{"formula": "AgNbO(SeO3)2 (100)", "sg": "Cmcm", "xc": "HSE06, with the vacuum from r²SCAN+rVV10", "electron affinity by HSE06 at the most stable face [eV]": 2.87}